Calculated properties

Q: What does LC-ωPBE-D3(BJ)/SMD//B3LYP-D4 give for the aqueous cleavage of the Si-C bond of Si(OH)F2-CH2SiH3 (a cluster model of SiC or SiCO) by water (3 further explicit waters, in pure water, an alternative to the lowest path found, associative path) (remark: this method missed its lab check)?
A: The Gibbs energy barrier at 25 °C (largest rise from the reactants or any minimum reached first) is 160.6 kJ/mol.

Q: What does r2SCAN+rVV10 give for polar orthorhombic (Pca21) Hf0.5Zr0.5O2 with Y on 6.25% of the cation sites and compensating vacancies on 1.56% of the O sites (clamped to the polar phase's (111) plane at -2% biaxial strain, in its own lowest orientation, one quasi-random Hf15Zr15Y2O63 cell) (remark: not checked against measurements)?
A: The energy relative to the polar Pca21 film is -0.6 meV per formula unit.

Task: estimate the ωB97X-D3(BJ) result for the gas-phase reaction Hf(CH3O)(MeCp)2(CH3) + C6H5OH → Hf(OC6H5)(CH3O)(MeCp)(CH3) + MeCpH (second reactant: a molecular model of a phenolic hydroxyl; surface modeled: an oxidised carbon mask, or a resist; MeCpH: 1-methylcyclopentadiene).
Answer: activation entropy at 298 K and 1 bar (from separated reactants, singlet path) -187.9 J/(mol K) and zero-point contribution to the activation enthalpy (from separated reactants, singlet path) -13.4 kJ/mol

Task: estimate the RPBE ΔSCF on r2SCAN+rVV10 geometries result for a C atom (in C8H8O2Ru; bonded to O and Ru, and to Cu of the surface; one of 2 alike) of reacted tricarbonyl(1,3-cyclohexadiene)ruthenium (split into C8H8O2Ru (on Cu) and CO (on Cu)) on Cu(111) (clean surface) (coverage 1.14 × 10¹⁴ cm⁻²) (remark: not checked against measurements; other products may be lower).
Answer: core-level C 1s binding-energy shift (relative to C bonded to O and Ru in gaseous Ru(chd)(CO)3, after adding the adsorbate-free surface's work function) -2.16 eV

Task: estimate the HSE06 on r2SCAN geometries result for an O atom (bonded to 4 In; 3.28 Å from the defect) at an O vacancy (charge +2; the missing O was bonded to 2 In and 1 Ga; nearest metals Ga at 2.5 Å, In at 2.5 Å, In at 2.6 Å, Ga at 2.7 Å and In at 3.4 Å) in amorphous ternary oxide containing indium and gallium in a mole ratio of 1 to 1 (remark: such values missed their lab check; a learned potential made the glass).
Answer: quadrupole coupling C_Q of ¹⁷O -2.90 MHz

Task: estimate the r2SCAN ΔSCF on r2SCAN+rVV10 geometries result for an O atom (bonded to C, and to Al of the surface; one of 2 alike) of intact adsorbed CoCp(CO)2 on bare α-Al2O3(0001) (coverage 0.73 per nm²) (remark: its lab check passed, but had no case like this).
Answer: initial-state part of the O 1s shift (relative to the substrate's own line) 4.49 eV

Q: What does r2SCAN+rVV10 give for a C atom (in C2H5S; bonded to 2 H, C and S) of the adsorbed product of the step EtSH → SEt* + H* (EtSH dissociates at a bond to H) on Co(0001) (clean surface) (coverage 1.19 × 10¹⁴ cm⁻²) (remark: the product may have lower forms)?
A: The bond length C-H is 1.09 Å, the bond length C-C is 1.51 Å, the bond length C-S is 1.85 Å and the height above the adsorbate-free surface's top heavy atom is 3.4 Å.

Task: estimate the PBE0-D3(BJ)//ωB97X-D3(BJ) result for dissociative electron attachment to gas-phase CF3CH2OH yielding F⁻ and CF2CH2OH (parent molecule: 2,2,2-trifluoroethanol) (remark: not checked against measurements).
Answer: thermochemical threshold energy at 0 K 2.04 eV

Task: estimate the rev-vdW-DF2//r2SCAN+rVV10 result for the etch step *WF5 + *F → WF6(g) (the W is an adatom, and takes F from the terrace) on W(110) with 8.0 F per nm² on its terrace (1.13 nm² cell) (remark: not checked against measurements).
Answer: reaction energy (to the separated products) 2.55 eV, reaction energy (to the adsorbed products, before desorption) 1.47 eV and desorption energy of the gaseous product 1.08 eV

Q: What does DD-PBE0 on HSE06 geometries give for a nearest-neighbor F_O–F_i pair in monoclinic IGZO (InGaZnO4) [No. 10] (Ga and Zn ordered in rows, charge +2, spin 1, on the O site with 2 Ga and 2 Zn at a mean 1.99 Å, about C1 symmetry, nucleus: In with 6 O at 2.15 to 2.24 Å, 3.08 Å from the atom with the most spin) (remark: the defect's images may have set the spin's place)?
A: The quadrupole coupling eQVzz/h of ¹¹⁵In is 188 MHz and the net spin on the atom (in its Voronoi cell) is -0.003 electrons.

Q: What does rev-vdW-DF2//r2SCAN+rVV10 give for (cyclopentadienyl)tris(dimethylamido)hafnium adsorbed on a full inhibitor layer of ethanol (bound by EtOH + OH* → C2H5O* + H2O; 5.9 per nm²), less one molecule per cell, on amorphous HfO2 surface with an OH density of 6.7 nm⁻² (1.19 nm² of surface per supercell) (remark: not checked against measurements; one patch of a glass that a learned potential made)?
A: The molecular adsorption energy (negative if bound) is -0.79 eV.

Task: estimate the r2SCAN+rVV10 result for an O vacancy near the interface of amorphous HfO2 on single-layer WS2 (1.1 Å into the amorphous HfO2 from interface 1, total charge +2, reaction: H in the O vacancy + H on a nearby anion → the vacancy + H2) (remark: one path at one site in one model; may include a change elsewhere in the stack; not checked against measurements).
Answer: reverse barrier 1.13 eV

Task: estimate the HSE06 on r2SCAN geometries result for a Zn atom (neighbours O at 1.90 and 1.98 Å; H at 1.61 Å; nearest metal In at 2.82 Å; 1.61 Å from the defect) at an O vacancy holding one H (charge 0; as H on metal; the missing O was bonded to 2 In and 1 Zn; nearest metals Zn at 1.8 Å, In at 2.1 Å, In at 2.4 Å, Zn at 2.9 Å and Ga at 3.6 Å) in amorphous phase of In-Ga-Zn-O with 2:1:2 cation stoichiometry (remark: not checked against measurements; a learned potential made the glass; the isotropic part lacks core polarization; this form is never the stable one in HSE06).
Answer: isotropic ⁶⁷Zn hyperfine coupling 131 MHz, principal ⁶⁷Zn hyperfine value (smallest in size) 119 MHz, principal ⁶⁷Zn hyperfine value (middle in size) 120 MHz and principal ⁶⁷Zn hyperfine value (largest in size) 153 MHz

Q: What does ωB97M-V/C-PCM//B3LYP-D4 give for Ga-P bond breaking by acid hydrolysis (H3O⁺, aqueous) in the Ga(OH)2(H2O)-PH2 cluster model of GaP (no further explicit waters, etchant at 1 mol/L, hydrolysis) (remark: this method missed its lab check; the change with temperature is unreliable; the metal has fewer neighbors than in many solids, so may react far more easily than its film; the metal may hold too few waters; with so few waters the separated reactants lie too high, so the etchant seems too reactive; ωB97M-V's barriers on metals are below measured ones)?
A: The log10 of the Eyring rate per bond in s⁻¹ (80 °C, 1 mol/L of etchant) is 1.0 and the log10 of the Eyring rate per bond in s⁻¹ (160 °C, 1 mol/L of etchant) is 3.1.

Task: estimate the rev-vdW-DF2//r2SCAN+rVV10 result for the etch step CH3F(g) → CH3 (on 1 Pd) + F (on 3 Pd) (CH3F breaking its C-F bond) on Pd (111) surface, no adsorbates (periodic surface cell, 1.05 nm² in area) (remark: not checked against measurements; its electronic state is in doubt).
Answer: adsorption energy before reaction (negative if bound) -0.21 eV and reaction energy (from the separated reactants to the product) 0.02 eV

Task: estimate the collision-limit rate theory on r2SCAN-D4//ωB97X-D3(BJ) result for the metathesis reaction HfI4 + Al(CH3)2Cl → HfClI3 + Al(CH3)2I in the gas phase (remark: not checked against measurements; no saddle was found, and the real rate may be far lower).
Answer: log10 of an upper bound on the rate constant in cm³ molecule⁻¹ s⁻¹ (100 °C, high-pressure limit) -9.6, log10 of an upper bound on the rate constant in cm³ molecule⁻¹ s⁻¹ (200 °C, high-pressure limit) -9.6, log10 of an upper bound on the rate constant in cm³ molecule⁻¹ s⁻¹ (300 °C, high-pressure limit) -9.5 and log10 of an upper bound on the rate constant in cm³ molecule⁻¹ s⁻¹ (400 °C, high-pressure limit) -9.5